DFT results

tetragonal SrPtAl2Ge in I4mm was studied in r²SCAN, where its unscreened plasma energy of free electrons equals 4.59 eV, its least unscreened plasma energy over polarisations equals 3.74 eV, its lowest plasmon equals 14.33 eV, its sunlight absorbed by an opaque piece equals 48 %, its daylight through a 10 nm film equals 20 % and its width of hyperbolic range equals 0.00 eV.